First-principles data

* HfZrO4 [No. 4], Pt-for-Zr substitution, ordered alloy: r2SCAN with HSE06 band edges (remark: the carriers may be the host's own; a charge may not be stable; a further charge may be stable) upper limit of the stable charge-state range 3 e